First-principles data

Cd5S2Te3 (Imm2)
functional: PET-OMat-S+D3(BJ) (machine-learned potential)
wavenumber of the lowest-lying optical phonon at the Brillouin zone centre (negative if imaginary): 24.69 1/cm